Calculated properties

PBE+D3(BJ) run on Al1 B5 P6 [Amm2, no. 38] (remark: doubtful) finished: m_h* (harmonic average over directions) = 0.541 m₀
rVV10 run on Cl1 F2 La2 Sb1 [P4mm, no. 99] (remark: doubtful: the gap is so narrow that the bands may be inverted) finished: m_h* (harmonic average over directions) = 0.214 m₀
DFT (r2SCAN) run on Cl1 Cs1 I1 Rb1 [P4mm, no. 99], under biaxial strain of -1.2% in the (001) plane (remark: doubtful) finished: m_h* (harmonic average over directions) = 1.251 m₀
SCAN run on ScLuAl2O6 [P21/c] finished: m_h* (harmonic average over directions) = 1.250 m₀
DFT (PBEsol) run on marcasite-type OsAs2, under biaxial strain of +0.5% in the (010) plane finished: m_h* (harmonic average over directions) = 1.136 m₀, E_strain = 1.045 meV per atom, mean in-plane stress σ_∥ (positive = tensile) = 1.995 GPa
vdW-DF-cx run on Al1 N2 Sc1 [R-3m, no. 166] finished: m_h* (harmonic average over directions) = 0.493 m₀
DFT (PBE) run on Al1 In2 N8 Sc5 [P3m1, no. 156], same cell size and shape as In2Ga5AlN8 finished: m_h* (harmonic average over directions) = 0.819 m₀
PBE+D3(BJ) run on S1 Se1 W1 [P3m1, no. 156] finished: m_h* (harmonic average over directions) = 0.832 m₀